the Ba3Mg4La(110) surface (P4/mmm) (8.8 Å thick) was studied in HSE06, where its average DOS within approximately ±0.2 eV of the Fermi level equals 1.077 states/eV per atom. A neutral interstitial hydrogen atom (H_{i}) in Rb2TeO4 (I4/mmm) (35-atom supercell) was studied in r2SCAN, where its calculated widest DOS gap near the Fermi level EF equals 1.411 eV and its calculated E_gap (HOMO-LUMO) equals 0.000 eV. A neutral zinc vacancy (VZn) (site 2 of 5) in MgZn5S5Te (P3m1) (pure-element reservoirs, 48-atom supercell) was studied in LDA (remark: doubtful: it includes the strain energy of another functional's geometry), where its defect formation energy equals 2.99 eV. the CaLaIrCu(110) surface (Amm2) (8.6 Å thick) was studied in r2SCAN+SOC (remark: doubtful: it includes the strain energy of another functional's geometry), where its surface energy σ equals 0.90 J m-2.